Simulation summary

## ErRh₃B₂ in P6/mmm, No. 191
r2SCAN results
shear modulus of elasticity: 115 GPa
Young modulus: 297 GPa
Poisson's ratio σ: 0.29
mass density: 10.6 g cm⁻³
hydrostatic bulk modulus: 230 GPa
universal anisotropy: 0.21

## Sc3PdAu2 in P4/mmm
r2SCAN results
plasma frequency: 5.33 eV
rms electron group velocity at EF: 5.85 ×10⁵ m/s
product of electrical resistivity ρ and carrier mean free path λ: 10.6 ×10⁻¹⁶ Ω m²
lowest free-carrier plasma energy: 4.39 eV
ωp,max: 5.74 eV
ρλ product along the best axis: 9.32 ×10⁻¹⁶ Ω m²

## Ac2CdN2Br2 in C2/m
r²SCAN+rVV10 results
splitting of the top two valence bands: 0.00 eV

## Ta₄Nb₂Mo in P-1, No. 2
r2SCAN results
bulk modulus B: 202 GPa

## V₁₄WAl in Cmmm, No. 65
r2SCAN results
formation energy from the elements: -0.06 eV per atom

## ScZr₂Al₂ in P4/mbm, No. 127
r2SCAN results
NN Al–Al separation: 2.64 Å
shortest Zr–Al bond length: 2.82 Å
shortest Sc–Al bond length: 3.06 Å

## Rb3Ac3NpSe8 in R-3m, 237Np Mössbauer spectrum
r²SCAN+rVV10 results
Np isomer shift δ (vs. NpAl₂): 1 mm/s

## Y2Ti4Co3N3 in C2/c
r2SCAN results
plasma frequency: 1.60 eV
rms electron group velocity at EF: 1.42 ×10⁵ m/s
product of electrical resistivity ρ and carrier mean free path λ: 29.7 ×10⁻¹⁶ Ω m²
lowest free-carrier plasma energy: 1.35 eV
ωp,max: 1.82 eV
ρλ product along the best axis: 23.7 ×10⁻¹⁶ Ω m²

## CsPm(SO₄)₂ in P-3, No. 147
r2SCAN results
conduction-band effective mass: 2.40 mₑ

## VSiTe3 in P-1
r²SCAN+rVV10 results
formation energy from the elements: -0.34 eV per atom

## Ra4AcMn3O12 in R-3m
r²SCAN+U results
Bader partial charge averaged over Ra sites: 1.64 e
Bader partial charge averaged over Mn sites: 1.97 e
Bader partial charge averaged over Ac sites: 2.24 e
Bader partial charge averaged over O sites: -1.23 e

## ScPd₂Si₂ in I4/mmm, No. 139
r2SCAN results
Fermi-level density of states: 0.51 per eV per atom

## La3CuSi2 in Pnma
r2SCAN results
Bader volume averaged over La sites: 25.9 Å³
Bader volume averaged over Cu sites: 18.7 Å³
Bader volume averaged over Si sites: 30.8 Å³

## Ta2FeAl3 in P63/mmc
r2SCAN results
Bader partial charge averaged over Ta sites: 0.38 e
Bader partial charge averaged over Fe sites: -2.59 e

## Y₄Mg₃Cu₂ in C2/m, No. 12
r2SCAN results
number of 4d electrons per yttrium atom in filled states: 2.4
barycentre of the filled part of the Y 4d band referenced to the Fermi energy: -1.34 eV
number of 3d electrons per copper atom in filled states: 9.7
barycentre of the filled part of the Cu 3d band referenced to the Fermi energy: -3.33 eV

## Ag₄Te₃ in Fd-3m, No. 227
r²SCAN+rVV10 results
electric field gradient Vzz at Ag: -6.64 ×10²¹ V/m²
(Vxx − Vyy)/Vzz at the Ag site: 0.00

## Y₃Ni₄Zn₂ in C2/m, No. 12
r2SCAN results
formation energy from the elements: -0.41 eV per atom

## Y₂Ni₃Sn₅ in Cmc2₁, No. 36
r2SCAN results
plasma frequency: 2.19 eV
rms electron group velocity at EF: 3.05 ×10⁵ m/s
product of electrical resistivity ρ and carrier mean free path λ: 36.4 ×10⁻¹⁶ Ω m²
lowest free-carrier plasma energy: 1.69 eV
ωp,max: 2.49 eV
ρλ product along the best axis: 30.5 ×10⁻¹⁶ Ω m²

## LaNiGa in P2₁/c, No. 14
r2SCAN results
unscreened free-carrier plasma energy ħω_p: 2.25 eV
minimum unscreened ħω_p over polarizations: 1.89 eV
lowest plasmon energy ħω_pl: 12.64 eV
total solar absorptance of an opaque surface: 45 %
visible transmittance T_vis at a film thickness of 10 nm: 23 %
width of the photon-energy range with hyperbolic dispersion: 0.00 eV

## NaAc₅S₈ in I-4, No. 82
r²SCAN+rVV10 results
electron DOS effective mass: 0.68 mₑ
conduction band effective density of states Nc at 300 K: 1.4e+19 cm⁻³
energy separation between the two lowest conduction bands: 0.20 eV
mh: 1.5 mₑ
DOS effective mass m*_DOS (holes): 2.8 mₑ
hole effective density of states (Nv) at 300 K: 1.2e+20 cm⁻³

## KCoTaS₃ in P2₁/m, No. 11
r2SCAN results
Bader partial charge averaged over K sites: 0.82 e
Bader partial charge averaged over Co sites: 0.43 e
Bader partial charge averaged over Ta sites: 1.96 e
Bader partial charge averaged over S sites: -1.07 e

## Sr₂Ir₄Sn₃Sb in P-4m2, No. 115
r2SCAN results
cell volume per atom: 22.2 Å^3/atom

## Zr₃GeB in Cmcm, No. 63
r2SCAN results
reflectivity (450 nm): 42 %
reflectivity (550 nm): 43 %
reflectivity (633 nm): 50 %
reflectivity (650 nm): 50 %

## Zr₂Cr₃Fe in Amm2, No. 38
r2SCAN results
ρλ along the worst axis: 31.7 ×10⁻¹⁶ Ω m²
current spin polarization: 12 %